Within DFT-LDA, cubic CaMnAu₂ (Fm3̄m) is found to have a net spin moment of 1.05 μB/atom.
rhombohedral Mn₃Sn₂Se₂ (R3̄m) (moments aligned ferromagnetically) was studied in WC, where its net spin moment equals 0.79 μB/atom.
trigonal NdAlSi₂ (P3̄m1) (biaxially strained by +1.6% in the (0001) plane) was studied in BLYP+U+SOC, where its net spin moment equals 0.76 μB/atom.
Ti3ReSe8 (P-3m1) was studied in BEEF-vdW, where its net spin moment equals 0.07 μB/atom.